Relaxed structures from a DFT study of an O vacancy near the interface of Al2O3 on 4H-SiC(0001)

They can include metastable forms and reference structures, such as a clean host or a free molecule. Learned potentials proposed many of the starting structures, and made any amorphous part.

A reaction's end (Al50C75H5O80Si75, charge +1), relaxed in HSE06:
285
Lattice="11.0974 0 0 -0.4268 11.0892 0 0.2194 0.2714 24.2736" pbc="T T T"
C 8.164 0.784 0.127
C 10.311 3.067 0.221
C 7.3 3.73 0.217
C 4.268 4.423 0.184
C 6.473 6.64 0.229
C 0.426 8.192 0.216
C 8.669 8.898 0.25
C 5.577 9.613 0.186
C 0.043 0.075 0.289
C 5.162 1.5 0.321
C 3.414 7.5 0.264
C 2.573 10.466 0.277
C 2.202 2.323 0.377
C 1.277 5.219 0.372
C 9.448 5.959 0.433
Si 6.473 0.249 0.813
Si 8.594 2.505 0.797
Si 5.594 3.252 0.849
Si 4.726 6.174 0.769
Si 6.884 8.383 0.795
Si 0.447 1.824 0.884
Si 7.718 5.43 0.909
Si 1.693 6.996 0.871
Si 3.909 9.191 0.901
Si 0.862 9.883 0.891
Si 8.988 10.664 0.859
Si 3.479 1.056 0.99
Si 2.624 4.038 1.011
Si 9.901 7.681 0.992
Si 10.694 4.72 1.061
C 6.462 0.271 2.731
C 8.593 2.496 2.73
C 4.729 6.198 2.708
C 6.901 8.411 2.716
C 3.466 1.032 2.833
C 0.484 1.777 2.78
C 5.596 3.243 2.756
C 7.725 5.444 2.795
C 1.746 6.939 2.777
C 9.875 7.679 2.845
C 3.884 9.176 2.777
C 0.908 9.899 2.78
C 9.014 10.641 2.757
C 2.612 3.999 2.856
C 10.713 4.713 2.891
Si 1.751 0.53 3.42
Si 9.863 1.275 3.395
Si 6.886 2.001 3.369
Si 3.908 2.761 3.44
Si 8.991 4.206 3.436
Si 6.012 4.967 3.392
Si 3.043 5.731 3.421
Si 8.155 7.175 3.409
Si 5.181 7.917 3.358
Si 2.181 8.662 3.41
Si 10.293 9.413 3.417
Si 7.31 10.133 3.379
Si 4.338 10.882 3.414
Si 0.907 3.482 3.466
Si 0.056 6.451 3.461
C 1.761 0.519 5.309
C 9.871 1.266 5.297
C 6.882 1.994 5.281
C 3.905 2.74 5.325
C 0.917 3.474 5.343
C 9.01 4.209 5.324
C 6.022 4.958 5.294
C 3.047 5.704 5.318
C 0.06 6.437 5.337
C 8.16 7.172 5.301
C 5.178 7.906 5.272
C 2.188 8.648 5.303
C 10.298 9.403 5.303
C 7.308 10.124 5.28
C 4.325 10.868 5.302
Si 6.459 0.266 5.912
Si 3.472 1.01 5.928
Si 0.484 1.746 5.936
Si 8.582 2.485 5.927
Si 5.615 3.232 5.928
Si 2.629 3.973 5.946
Si 10.726 4.707 5.944
Si 7.732 5.448 5.926
Si 4.755 6.186 5.933
Si 1.766 6.926 5.946
Si 9.868 7.674 5.925
Si 6.88 8.4 5.915
Si 3.9 9.136 5.913
Si 0.909 9.878 5.924
Si 9.012 10.627 5.913
C 6.45 0.251 7.8
C 3.475 1.001 7.819
C 0.493 1.736 7.821
C 8.582 2.479 7.82
C 5.621 3.226 7.823
C 2.637 3.956 7.84
C 10.736 4.7 7.829
C 7.749 5.444 7.811
C 4.761 6.169 7.833
C 1.769 6.905 7.833
C 9.874 7.668 7.805
C 6.88 8.389 7.806
C 3.897 9.123 7.807
C 0.914 9.86 7.809
C 9.013 10.618 7.8
Si 8.145 0.744 8.428
Si 5.19 1.498 8.436
Si 10.3 2.967 8.423
Si 9.455 5.948 8.44
Si 3.477 7.398 8.448
Si 0.483 8.134 8.447
Si 8.585 8.89 8.432
Si 5.602 9.61 8.445
Si 2.619 10.358 8.43
Si 10.73 11.09 8.422
Si 2.203 2.234 8.456
Si 7.32 3.737 8.46
Si 4.343 4.439 8.481
Si 1.356 5.174 8.466
Si 6.473 6.661 8.46
C 8.117 0.734 10.323
C 5.188 1.497 10.318
C 10.298 2.956 10.301
C 9.484 5.964 10.316
C 3.469 7.374 10.345
C 8.579 8.894 10.314
C 5.585 9.582 10.346
C 2.616 10.35 10.329
C 10.732 11.071 10.305
C 2.21 2.222 10.385
C 7.338 3.751 10.379
C 4.355 4.414 10.411
C 1.374 5.142 10.378
C 6.487 6.642 10.355
C 0.495 8.115 10.351
Si 8.584 2.461 10.837
Si 3.498 0.978 10.906
Si 0.472 1.713 10.887
Si 10.731 4.695 10.924
Si 3.876 9.09 10.932
Si 0.911 9.84 10.934
Si 8.998 10.617 10.885
Si 6.398 0.215 10.97
Si 5.66 3.188 11.016
Si 2.655 3.928 11.03
Si 7.824 5.489 11.029
Si 4.781 6.163 10.953
Si 1.767 6.865 10.952
Si 9.867 7.691 10.965
Si 6.882 8.368 10.985
H 0.446 1.674 12.368
O 8.54 2.411 12.499
O 10.698 4.699 12.515
H 4.734 6.18 12.452
O 9.071 10.734 12.521
O 6.128 0.165 12.579
O 3.573 0.949 12.598
O 1.845 6.826 12.626
O 9.751 7.907 12.625
O 6.91 8.227 12.585
O 3.699 9.137 12.595
O 0.881 9.681 12.588
O 5.762 3.078 12.682
O 8.105 5.648 12.672
O 2.771 3.893 12.765
Al 4.248 10.671 13.44
Al 9.421 4.312 13.637
Al 8.138 7.463 13.566
Al 9.561 1.127 13.673
Al 7.156 2.547 13.653
Al 2.024 8.532 13.653
Al 10.106 9.503 13.662
Al 3.386 2.315 13.761
Al 2.484 5.53 13.897
O 10.264 2.731 14.134
H 4.847 4.76 14.222
O 10.412 11.193 14.395
O 7.922 1.119 14.53
O 1.889 1.708 14.642
O 7.816 3.893 14.597
O 8.675 8.956 14.605
O 2.714 10.157 14.575
O 2.784 7.18 14.736
O 4.101 4.858 14.83
O 0.464 8.954 14.806
Al 1 10.945 14.843
Al 0.618 2.879 15.042
O 1.326 4.591 15.008
O 9.837 5.36 15.051
O 5.132 10.508 15.093
O 7.63 6.874 15.234
Al 7.052 0.203 15.724
Al 8.011 5.234 15.754
Al 0.181 5.566 16.029
Al 4.571 1.572 16.055
Al 3.806 9.73 16.083
Al 8.124 8.476 16.22
Al 2.812 7.278 16.498
O 10.974 2.474 16.629
Al 4.48 4.576 16.576
O 0.955 6.999 16.635
O 0.575 10.806 16.627
O 6.292 1.586 16.663
Al 0.346 8.715 16.652
O 6.261 4.494 16.79
O 4.505 8.09 16.822
O 2.296 8.998 16.859
O 7.322 10.135 16.862
O 3.438 11.269 16.98
O 4.018 2.939 17.151
O 9.671 8.547 17.161
O 8.939 5.166 17.319
O 3.231 5.662 17.324
Al 0.222 1.049 17.608
Al 6.827 3.002 17.674
O 0.371 4.771 17.663
O 7.269 7.531 17.698
Al 10.041 3.648 17.763
Al 1.923 10.559 17.85
O 8.521 2.697 18.055
Al 5.603 7.849 18.212
O 1.845 1.202 18.396
Al 8.633 6.579 18.366
Al 1.884 5.23 18.479
O 9.647 11.28 18.54
Al 3.303 2.188 18.588
O 0.563 9.135 18.612
Al 7.108 10.365 18.662
O 5.525 9.548 18.879
Al 9.884 9.159 19.004
O 10.643 2.642 19.201
O 2.387 3.619 19.24
O 6.145 3.515 19.347
O 2.674 10.08 19.347
Al 9.128 1.509 19.386
O 9.809 7.315 19.437
O 7.357 0.881 19.476
O 4.607 1.237 19.473
O 5.345 6.512 19.512
O 8.163 9.359 19.605
O 8.123 5.573 19.743
O 1.676 6.5 19.719
Al 4.292 10.512 19.698
Al 1.767 8.487 19.836
Al 6.469 5.173 19.945
Al 1.013 2.868 20.119
Al 5.89 2.116 20.462
O 3.386 8.2 20.582
Al 9.415 6.332 20.928
O 10.185 9.754 20.935
O 1.496 1.401 21.061
Al 4.398 6.941 21.074
O 9.595 1.212 21.191
O 0.652 4.212 21.186
Al 8.504 9.22 21.408
Al 11.127 0.305 21.5
Al 1.48 5.845 21.453
O 1.352 9.103 21.527
O 4.5 10.368 21.456
O 4.397 2.588 21.606
O 3.405 5.509 21.613
O 8.255 7.434 21.703
O 7.187 2.366 21.78
O 6.441 5.176 21.776
O 10.998 6.864 21.755
O 5.714 7.907 21.864
O 9.227 4.721 22.009
O 7.256 10.397 21.958
Al 2.97 1.46 22.142
Al 3.012 9.354 22.056
Al 8.246 0.974 22.386
Al 7.643 3.982 22.524
Al 5.748 9.626 22.494
Al 3.917 4.092 22.627
Al 6.871 6.81 22.573
Al -0.014 8.538 22.553
Al 10.817 4.231 22.74
O 0.358 0.327 23.149
O 3.505 8.047 23.122
O 9.355 9.148 23.122
O 2.736 10.973 23.051
O 2.598 2.826 23.198
O 1.215 5.264 23.232
H 5.355 1.766 23.501
H 9.718 6.279 23.619
